Computed values

trigonal NaGaSeTe [P3m1] by PBE+D3(BJ) -> E_f -0.19 eV per atom
Hf3ZrO8 [P-1], P-1 order with 46% unlike pairs by MACE-MPA-0 (machine-learned potential) -> E_f -3.68 eV per atom
tetragonal ordered CdSe0.25S0.75 [P4/mmm] by DFT-PBEsol (remark: doubtful: it includes the strain energy of another functional's geometry) -> E_f -0.52 eV per atom
tetragonal CaCu2P2 [I4/mmm] by PBE+D3(BJ) -> E_f -0.62 eV per atom